{"compound": "HgGa₄As₄S", "space_group": "R3m", "method": "r2SCAN", "V/N [Å³/atom]": 23.3}